Computed values

According to PBEsol, the band of the Si-N stretch of NH2 bonded to Si (mixed with the motion of the slab's own bonds; one mode per cell) at the reacting site before the step N-H* + SiHCl3 → N-SiHCl2* + HCl on β-Si3N4(0001) with 6.0 NH2 and 6.0 NH per nm² (1.5 nm² cell) (remark: not checked against measurements; rough, from few k-points) has an infrared intensity per cell, sum of the two in-plane polarizations of 160 km/mol. According to rev-vdW-DF2, the transfer of one iodine atom from AlI3* to the surface, leaving AlI2*, on Al3Sc(111) (Al/Sc-terminated, 4.3 preadsorbed N(CH3)2/nm²) (supercell area of 1.16 nm²) (remark: this method missed its lab check on clean surfaces' barriers; the layer rearranges into a higher form than its reference, and a lower one may exist; any barrier to entering the layer is left out) has a transition-state level on the energy profile, with the gas-phase reactant as zero of -0.07 eV. At the r2SCAN+rVV10 level, the etch step *TaCl + *Cl → TaCl2(g) (the Ta is an adatom, and takes Cl from the terrace) on Ta(110) with 0.8 Cl per nm² on its terrace (1.23 nm² cell) (remark: not checked against measurements; the open-shell product is less sure; the product is barely a minimum) shows an E_des(product) of 5.75 eV. According to PBEsol, the band of the Si-O stretch of OH bonded to Si (mixed with the bend of OH bonded to Si; motion of the slab's own bonds; the lower in wavenumber of 2 such; 2 modes per cell) at the reacting site before the step O-H* + Hf(NMe2)4 → O-Hf(NMe2)3* + HNMe2 on Si0.5Ge0.5(100) in which the dimer Si carries OH and the dimer Ge carries H, alternating sides along the row (1.2 nm² surface cell) (remark: one random arrangement of the alloy) has an average length of the bonds undergoing the stretching vibration of 1.670 angstrom. At the G0W0@ωB97X-D3(BJ)//ωB97X-D3(BJ) level, gaseous ScO(OH) (name: hydroxooxoscandium) (remark: not checked against measurements) shows a binding energy of occupied level 1 counted down from the HOMO, degenerate levels counted once of 9.6 eV, a binding energy of occupied level 2 counted down from the HOMO, degenerate levels counted once of 9.9 eV, a binding energy of occupied level 3 counted down from the HOMO, degenerate levels counted once of 11.1 eV, a binding energy of occupied level 4 counted down from the HOMO, degenerate levels counted once of 15.5 eV, a binding energy of occupied level 5 counted down from the HOMO, degenerate levels counted once of 24.9 eV and a binding energy of occupied level 6 counted down from the HOMO, degenerate levels counted once of 29.1 eV. At the rev-vdW-DF2 level, solid Cd(tmeda)(C8H4F3O2S)2 (C8H4F3O2S has SMILES O=C(C=C([O-])C(F)(F)F)c1cccs1) (molecular crystal in the P21/c structure, primitive cell of 4 formula units) shows a mean r(Cd–O) of 2.297 angstrom, a mean r(Cd–N) of 2.418 angstrom, a smallest intermolecular O–H separation of 2.17 angstrom, a smallest intermolecular C–H separation of 2.65 angstrom, a smallest intermolecular S–F separation of 3.17 angstrom and a smallest intermolecular Cd–C separation of 4.33 angstrom. At the r2SCAN level, a near-interface V_Ga at the Al2O3/In0.5Ga0.5As(001) interface, As-terminated (8.3 Å into the In0.5Ga0.5As from interface 1, the upper As-terminated (001) face of In0.5Ga0.5As against Al2O3, at a site bonded to 4 As, Fermi level at the VBM of In0.5Ga0.5As, against α-Ga) (remark: one site in one model; not checked against measurements) shows a formation energy of the -3 charge state of 4.01 eV. According to transition-state theory on PBE0-D3(BJ) on r2SCAN+rVV10 geometries, one He atom in GeO2 glass (remark: not checked against measurements; a learned potential made the glass; uncertain by an order of magnitude or more; a real film may be far more permeable) has a common logarithm of the infinite-dilution permeability in mol m⁻¹ s⁻¹ Pa⁻¹ at T = 25 °C (median of 5 supercells) of -16.7, a common logarithm of the infinite-dilution permeability in mol m⁻¹ s⁻¹ Pa⁻¹ at T = 200 °C (median of 5 supercells) of -15.4 and a common logarithm of the infinite-dilution permeability in mol m⁻¹ s⁻¹ Pa⁻¹ at T = 400 °C (median of 5 supercells) of -14.6. At the ωB97M-V//r2SCAN+rVV10 level, the reaction H2O(g) + CH3* → OH* + CH4(g) (exchange with a surface group; the molecule's H atom bonds to the surface group's C atom, and the rest of the molecule stays on the surface) at a surface Ga atom on otherwise bare GaN(10-10) (H on an adjacent N, 1.32 nm² surface cell) (remark: not checked against measurements) shows a reaction energy ΔE, separated reactants → separated products of -0.78 eV. At the LAK on r2SCAN geometries level, an In atom (bonded to 6 O at 2.09 to 2.44 Å) in amorphous multicomponent oxide with In, Ga and Zn cations in a mole ratio of 3:2:1 (defect-free quenched configuration #4) (remark: such values missed their lab check, which had only other elements; a learned potential made the glass) shows a ¹¹⁵In quadrupolar coupling constant C_Q of -182 MHz. According to HISS + transition-state theory with a kT/h prefactor, a Si dangling bond (backed by three Si, a centre of the Pb family) near the interface of model 3 of the SiO2/Si(001) interface (0.9 Å into the Si from interface 1, total charge 0, reaction: Si-H + H2O → Si-OH + H2) (remark: one path at one site in one model; the reactants have a lower arrangement; not checked against measurements) has a log10 of the ZPE-corrected forward rate constant in s⁻¹ at 125 °C of -3.7 and a log10 of the ZPE-corrected forward rate constant in s⁻¹ at 400 °C of 3.3. According to harmonic transition-state theory on RPBE//rev-vdW-DF2, the reaction Ni(CO)4* → Ni(CO)3* + CO* on Ni-terminated δ-Ni2Si(100) (axes b < a < c) precovered with 5.7 CH3 per nm² (supercell area of 1.05 nm²) (remark: the layer rearranges into a higher form than its reference, and a lower one may exist; the saddle is mainly another motion than the bond's breaking; may be too fast, as any rise to the separated fragments isn't counted) has a common logarithm of the reaction probability per surface collision from the gas phase at 300 °C, layer blocking not included of -12.2. According to rev-vdW-DF2, the band of the symmetric Si-C stretch of CH3 bonded to Si (mixed with the symmetric Si-O stretch of O bonded to two Si; one mode per cell) at the reacting site before the step O-SiMe3* + [AlMe2(OiPr)]2 → O-Al2Me3(OiPr)2* + SiMe4 (earlier: SiMe3(NMe2) binds at O-H and loses NMe2 as HNMe2) on (101) surface of α-cristobalite SiO2 with 4.9 Q³ silanols/nm² (1.6 nm² surface cell) (remark: not checked against measurements; less sure, as it couples to atoms that were held) has an IR band intensity per simulation cell (electric field along the surface normal) of 4.4 km/mol. According to r2SCAN+rVV10, an F atom (bonded to 3 Ta of the surface; one of 2 alike) of reacted MoF6 (split into F4Mo (on Ta) and 2 × F (on Ta)) on bare θ-TaN(0001), ending in Ta (surface coverage 1.12 nm⁻²) (remark: the surface is metastable, as it has a lower form; other products may be lower) has a closest F–Ta contact distance to the surface of 2.09 angstrom, a longest F–Ta bond length to the surface of 2.34 angstrom and a vertical position with respect to the top non-H surface atom prior to adsorption of 1.3 angstrom. At the ωB97M-V/SMD//B3LYP-D4 level, Si–Cl bond rupture by F⁻(aq) in the post-halogen-etch silicon model cluster Si(SiH3)3–Cl (6 additional explicit water molecules, 1 M etchant, associative mechanism) (remark: this method missed its lab check; no saddle was found, so a constrained structure stands in for it) shows a G(TS2) − G(separated reactants) for the Si–Cl bond-breaking step at 25 °C of -27.4 kJ mol⁻¹. At the LAK on r2SCAN geometries level, an H atom (neighbours In at 1.78 Å (which has 4 O), In at 1.96 Å (5 O); nearest O at 2.29 and 2.45 Å) at interstitial H (charge -1; as H on metal; nearest metals In at 1.8 Å, In at 2.0 Å, Ga at 2.8 Å, Ga at 2.8 Å and In at 3.2 Å) in amorphous In-Ga oxide (In:Ga = 1:5) (remark: such values missed their lab check, which had only other elements; a learned potential made the glass; usually not the lowest form at this charge; includes a lasting rearrangement of the glass) shows a ²H quadrupolar coupling constant (C_Q) of 0.061 MHz and a ηQ of 0.27.